Simulation summary

According to PBE, Zn2PCl in P-4m2 has an atomic volume of 25.8 Å3/atom.